{"formula": "Nb2CN", "sg": "Imm2", "case": "(100) surface, 6.0 Å film", "xc": "DFT (PBE)", "remark": "doubtful: the average over energy may be far from the value at the Fermi level itself, and can even change the other way", "density of states within about 0.2 eV of the Fermi level [states/eV per atom]": 0.694}
{"formula": "Ta2WRu", "sg": "P4/mmm", "xc": "DFT (PBEsol)", "density of states within about 0.2 eV of the Fermi level [states/eV per atom]": 0.438, "mean Fermi velocity [10⁵ m/s]": 3.823, "shear modulus (Hill average) [GPa]": 108.0, "Young's modulus (Hill average) [GPa]": 285.9, "elastic constant C11 [GPa]": 432.9, "elastic constant C12 [GPa]": 208.3}